optB88-vdW//r2SCAN+rVV10 run on pristine TiN(100), reaction toluidine → C7H8N* + H* (by C-H scission, on the surface's metal atoms; toluidine = p-toluidine), A = 1.16 nm² per cell (remark: not checked against measurements) finished: reaction energy (from the separated reactants to the adsorbed products, with the surface annealed) = -0.51 eV
RPBE//rev-vdW-DF2 run on SiI(ads) + H(ads) → HI(ads) + Si(ads) on Si-terminated tetragonal WSi₂(112) (remark: not checked against measurements) finished: reaction energy (each species adsorbed separately) = 1.33 eV
r2SCAN+rVV10 run on Mo(110) (clean surface), reaction Mo(CO)6 → Mo(CO)5* + CO* at a full inhibitor layer of (dimethylamino)trimethylsilane (bound by SiMe3(NMe2) → SiC5H14N* + ½ H2; 2.0 per nm²), less one molecule per cell,, A = 1.54 nm² per cell (remark: not checked against measurements) finished: reaction energy (from the separated reactants to the adsorbed products) = -6.07 eV
rev-vdW-DF2 run on reaction Ir(cod)* → Ir(cyclo[CCH2CH2CHCHCH2CH2CH])* + H* on Ir(111), cod: 1,5-cyclooctadiene (remark: this method puts whole depositions too far uphill) finished: reaction energy (each species adsorbed separately) = -0.17 eV